DFT results

When a parallel bilayer of MoS2 in AbA BcB stacking (at +1% biaxial strain, sites lettered from the bottom, anions in capitals) is calculated with rev-vdW-DF2 (remark: not checked against measurements), the electrostatic potential step (vacuum above minus below) is -66.8 mV, the interlayer shear mode of rigid layers is 23.0 cm-1, the interlayer breathing mode of rigid layers is 37.5 cm-1, the splitting of the top two valence bands at K is 72 meV and the mean electrostatic potential at the upper layer's atoms minus the lower's is -64.9 mV.
When an O atom (bonded to 1 In and 3 Zn at 1.95 to 2.18 Å) in a-InGaZnO₄ at a low density of 5.53 g/cm³ (pristine, quenched model 1) is calculated with LAK on r2SCAN geometries (remark: such values missed their lab check; a learned potential made the glass), the quadrupole coupling C_Q of ¹⁷O is 2.27 MHz.
When the gas-phase reaction AlHF2 → AlHF + F is calculated with a collision-limit estimate on ωB97M-V//PBE0-D3(BJ) with Lindemann falloff (remark: not checked against measurements), the log10 of an upper bound on the rate constant in s⁻¹ (300 °C, in 100 Pa of N2) is -46.3.
We ran r2SCAN+rVV10//rev-vdW-DF2 on the reaction SiCl3F* → SiCl2F* + Cl* on Si-terminated TaSi2(10-12) (remark: not checked against measurements) and found that its reaction energy (each species adsorbed separately) is -0.98 eV.
We ran RPBE on a single Cu adatom on the Ir(111) surface (remark: the same calculation in r2SCAN+rVV10 missed its lab check on metal adatoms) and found that its adsorption energy from the free atom (negative if bound) is -2.747 eV.
We ran transition-state theory on rev-vdW-DF2//r2SCAN+rVV10 on the reaction MoCl5 → MoCl4* + Cl* (opening one of the surface's Si-Si bonds) on Si(100) (2×1) reconstructed surface with every dimer atom capped by one H (cell footprint 1.18 nm², gas pressure set to 10 Pa) (remark: this method missed its lab check on sticking probabilities; a lower path may exist; the product can fall back, so it assumes a further step that takes 1 s; with estimated vibrations) and found that its log10 of the net rate per site in s⁻¹, ignoring competing reactions (150 °C) is -7.6, its log10 of the net rate per site in s⁻¹, ignoring competing reactions (250 °C) is -8.2, its log10 of the net rate per site in s⁻¹, ignoring competing reactions (350 °C) is -9.1 and its log10 of the net rate per site in s⁻¹, ignoring competing reactions (450 °C) is -9.7.
We ran RPBE + dilute-defect thermodynamics with r2SCAN vibrations on a vacant Al site (Va_Al) in Cu-Al compound CuAl [C2/m, No. 12] (mult. 4, site sym. m, lowest such form obtained, beta = 125°) (remark: the same calculation in r2SCAN missed its lab check on diffusion in compounds) and found that its log10 of the equilibrium concentration per lattice site at 400 °C (stoichiometric crystal) is -9.2, its log10 of the equilibrium concentration per lattice site at 400 °C (0.2 at.% excess Al) is -9.6 and its log10 of the equilibrium concentration per lattice site at 400 °C (0.2 at.% excess Cu) is -9.0.
When the gas-phase dissociative electron attachment e⁻ + GaCl(NMe3) → GaCl⁻ + NMe3 is calculated with PBE0-D3(BJ)//ωB97X-D3(BJ) (remark: not checked against measurements), the thermochemical threshold energy at 0 K is 0.32 eV.
When a pair made of a Cu interstitial and N replacing O (Cuᵢ–N_O) in monoclinic hafnium oxide (ground-state configuration in each charge state) is calculated with HSE06 (remark: not checked against measurements), the relaxation volume (charge +2, Fermi level at the valence band top) is 7.5 Å³, the relaxation volume (charge +2, Fermi level at the conduction band bottom) is 7.6 Å³, the slope of the formation energy with tensile biaxial strain in the (001) plane (charge +2, Fermi level at the valence band top) is -165 meV/% and the slope of the formation energy with tensile strain under uniaxial stress along [100] (charge +2, Fermi level at the valence band top) is -60 meV/%.
When interstitial H diffusion in titanium monosilicide [Pnma, No. 62] is calculated with r2SCAN+rVV10 on rescaled r2SCAN geometries (remark: not checked against measurements), the migration barrier for diffusion along [010] (without zero-point energy) is 0.65 eV and the migration barrier for diffusion along [010] (with zero-point energy from r2SCAN) is 0.67 eV.
We ran r2SCAN+rVV10//rev-vdW-DF2 on MoO₂Br(ad) → MoOBr(ad) + O(ad) on β-Mo₂N(001) (Mo/N-terminated) (remark: this method puts whole depositions too far uphill) and found that its reaction energy (each species adsorbed separately) is 0.27 eV.
We ran r2SCAN+rVV10 on a Si atom (in C2H7NSi; bonded to H and N, and to 2 O of the surface) of the adsorbed product of the step O-H* + O-SiH(NMe2)2* → (O)2SiH(NMe2)* + HNMe2 (earlier: SiH(NMe2)3 binds at O-H and loses NMe2 as HNMe2) on non-crystalline SiO₂ carrying 4.1 OH per nm² of surface (0.69 nm⁻² coverage) (remark: one small patch, and a learned potential made the glass; the surface is metastable, as it has a lower form; the product may have lower forms) and found that its bond length Si-H is 1.47 Å, its bond length Si-N is 1.68 Å, its shortest bond length Si-O (to the surface) is 1.63 Å, its longest bond length Si-O (to the surface) is 1.66 Å and its height above the adsorbate-free surface's top heavy atom is 0.2 Å.
We ran scalar-relativistic r2SCAN on a single gas-phase pair of neutral Sr and Sn atoms (lowest-energy state found, separate α and β spatial orbitals) and found that its expectation value of S² (0.3 Å apart) is 6.05, its expectation value of S² (0.35 Å apart) is 6.03, its expectation value of S² (0.4 Å apart) is 2.01, its expectation value of S² (0.45 Å apart) is 6.02, its expectation value of S² (0.5 Å apart) is 6.01 and its expectation value of S² (0.6 Å apart) is 6.01.
We ran PBEsol + dilute-defect thermodynamics with r2SCAN vibrations on antisite–interstitial pair (Hf_Si + Si_i) in hafnium disilicide [Cmcm, No. 63] (most stable of the geometries considered) (remark: not checked against measurements) and found that its log10 of the equilibrium concentration per lattice site at 400 °C (stoichiometric crystal) is -41.9, its log10 of the equilibrium concentration per lattice site at 400 °C (0.2 at.% excess Hf) is -33.0 and its log10 of the equilibrium concentration per lattice site at 400 °C (0.2 at.% excess Si) is -46.3.
When the initial uptake of bis(ethylcyclopentadienyl)ruthenium after the inhibitor 1,3-dimethylimidazol-2-ylidene (100 Pa; a full layer wherever it stays) on pristine TiN(100) compared to amorphous Si₃N₄ bearing NH₂ (4.3 nm⁻²) and NH (4.3 nm⁻²) (under 10 Pa of precursor) is calculated with transition-state theory on optB88-vdW//r2SCAN+rVV10 (no better than guessing on published processes) (remark: r2SCAN+rVV10 missed its lab check on sticking probabilities; first steps on ideal surfaces, not a film's selectivity; one patch of a glass that a learned potential made; the limits are for a further step that takes 1 s or no time; the slab has a lower form; this approach missed its lab check on selectivity; uptake on Si3N4 is rough; uptake on TiN(100) is rough), the lower limit of log10 of the uptake rate on TiN(100) over that on Si3N4 (150 °C) is 14.2 and the upper limit of log10 of the uptake rate on TiN(100) over that on Si3N4 (150 °C) is 17.1.
When the gas-phase dissociation GeMe(OH)2⁺ → Ge(OH)2 + CH3⁺ is calculated with ωB97M-V//ωB97X-D3(BJ) (remark: not checked against measurements), the dissociation energy at 0 K is 3.76 eV.
We ran DD-r2SCAN on Co replacing Ti (Co_Ti) in anatase titanium dioxide (ground-state configuration in each charge state) (remark: not checked against measurements) and found that its transition level above valence band (-1/-2) is 2.59 eV, its pressure coefficient of the transition level's height above the valence band (-1/-2) is 21 meV/GPa and its pressure coefficient of the transition level's depth below the conduction band (-1/-2) is -23 meV/GPa.
When LaGeI [P-3m1] (r2SCAN structure) is calculated with LAK (remark: without dispersion, so weakly bound layers or chains may lie too far apart), the mean Fermi velocity is 5.76 ×10⁵ m/s.
We ran r2SCAN on r2SCAN+rVV10 geometries on a C atom (bonded to 3 H and Si; one of 6 alike) of intact adsorbed SiMe3(NHSiMe3) on bare Ru(0001) slab (0.99 nm⁻² coverage) (remark: at best metastable, as a reacted form is lower; the hole is probably overscreened in this small cell; a charge-transfer final state, so the main line may lie higher) and found that its Bader charge of C (with the core hole, counting its charge) is -1.40 e and its adsorbate's gain of Bader electrons with the core hole (which overstates the charge transfer) is 0.49.
We ran ωB97M-V//ωB97X-D3(BJ) on NH₂ neutral loss (SnF(NH₂)₃⁻ → SnF(NH₂)₂⁻, gas phase) (remark: not checked against measurements) and found that its dissociation energy at 0 K is 1.04 eV.
When nickel incorporated at one Si lattice site 4.4 Å beneath the Si-terminated (111) surface of TiSi₂ (C54) (indices refer to a cell with a < b < c) is calculated with r2SCAN+rVV10 on rescaled rev-vdW-DF2 geometries (remark: the same calculation in rev-vdW-DF2 missed its lab check on pure metals; the clean surface is partly reconstructed), the substitution energy (Ni taken from ferromagnetic solid Ni, Si returned to solid Si) is 0.72 eV.
We ran scalar-relativistic ωB97M-V on an isolated pair of neutral Cr and As atoms (lowest electronic state found, relative to the separate atoms) (remark: not checked against measurements) and found that its interaction energy (1.2 Å apart) is 42.61 eV, its interaction energy (1.3 Å apart) is 26.95 eV, its interaction energy (1.4 Å apart) is 17.06 eV, its interaction energy (1.5 Å apart) is 10.15 eV, its interaction energy (1.6 Å apart) is 5.702 eV and its interaction energy (1.8 Å apart) is 0.898 eV.
When Pca2₁ Hf₀.₅Zr₀.₅O₂ with 3.12% Ce on the cation sites (unstressed, a single quasi-random Zr₁₆Hf₁₅CeO₆₄ supercell, uniform P reversal in which polar and spacer layers trade places) is calculated with r2SCAN+rVV10 (remark: not checked against measurements), the energy of the reversed state relative to the start, with the dopants left in place is -0.5 meV per formula unit and the spontaneous polarization (half the charge switched along c) is 52.7 μC/cm².
When an isolated pair of neutral Ar and Sb atoms (lowest electronic state found, relative to the separate atoms) is calculated with scalar-relativistic ωB97M-V (remark: not checked against measurements), the interaction energy (2 Å apart) is 4.544 eV, the interaction energy (2.2 Å apart) is 2.660 eV, the interaction energy (2.4 Å apart) is 1.811 eV, the interaction energy (2.6 Å apart) is 1.169 eV, the interaction energy (2.8 Å apart) is 0.641 eV and the interaction energy (3 Å apart) is 0.340 eV.
When an isolated pair of neutral Mg and I atoms (lowest electronic state found, the interaction energy over the bare nuclei's repulsion) is calculated with scalar-relativistic r2SCAN (remark: not checked against measurements), the screening function (0.5 Å apart) is 0.0663, the screening function (0.6 Å apart) is 0.0470, the screening function (0.7 Å apart) is 0.0341, the screening function (0.8 Å apart) is 0.0241, the screening function (0.9 Å apart) is 0.0170 and the screening function (1 Å apart) is 0.0122.
When gaseous Mo(CO)5(PH3) (name: pentacarbonyl(phosphine)molybdenum) is calculated with ωB97X-D3(BJ), the largest C-Mo-P angle is 180 degrees.
We ran rev-vdW-DF2 on substitutional Sb at a site 2.5 Å below the Cu(110) surface (remark: this method missed its lab check on pure metals) and found that its substitution energy (Sb taken from gaseous SbH3 minus 3/2 H2, Cu returned to solid Cu) is -0.70 eV and its segregation energy (from the like site 3.7 Å deep, negative if this site is favored) is 0.06 eV.
When a single gas-phase pair of neutral Ne and Kr atoms (state: lowest found, ratio: interaction energy / unscreened nuclear repulsion energy) is calculated with scalar-relativistic r2SCAN (remark: this method missed its lab check on noble gases' repulsion below 80 eV), the screening function (0.45 Å apart) is 0.0877, the screening function (0.5 Å apart) is 0.0730, the screening function (0.6 Å apart) is 0.0516, the screening function (0.7 Å apart) is 0.0358, the screening function (0.8 Å apart) is 0.0246 and the screening function (0.9 Å apart) is 0.0172.
We ran rev-vdW-DF2 on Rh(C2H4)2Cp adsorbed on Rh(111) precovered with 10.2 O per nm² (slab cell with a surface area of 1.57 nm²) (remark: this method missed its lab check on clean surfaces; it binds differently on the clean surface) and found that its change in adsorption energy from the clean surface (positive if weaker) is 0.25 eV.
We ran LDA on wurtzite-type AlN with strontium substituted on 12.5% and tin on 12.5% of the cation sites (zero stress, one Al₃₆Sr₆Sn₆N₄₈ special quasirandom structure (SQS)) (remark: the same calculation in r2SCAN+rVV10 missed its lab check) and found that its electromechanical coupling kt² is 5.2 %.
When randomly distributed substitutional Al on W sites in tungsten [Im3̄m, No. 229] (6.0 for every 100 atomic sites of the perfect crystal) is calculated with PBEsol, the root-mean-square displacement of the atoms from their lattice sites is 0.03 Å and the largest principal strain against the perfect crystal at equal volume (in any cell, uncertain by up to 2 points) is 0.1 %.
We ran B3LYP-D4/C-PCM with 12 explicit outer waters on [Ce(O₂)(H₂O)₆]²⁺ in aqueous solution (dodecahedral, singlet, ligand bound by 2 O; ligand, in any protonation state: peroxide) and found that its mean bond length from Ce to the ligand's O is 2.141 Å, its mean bond length from Ce to water is 2.521 Å, its number of hydrogen bonds donated to the outer waters is 10 and its number of hydrogen bonds accepted from the outer waters is 2.